DFT results

Sc4Cu2GaAl (R-3m, #166), neutral vacant Al site (VAl), supercell of 32 atoms
functional: GGA-PBEsol
electronic DOS in a window of about ±0.4 eV centered on the Fermi energy: 0.889 states/eV per atom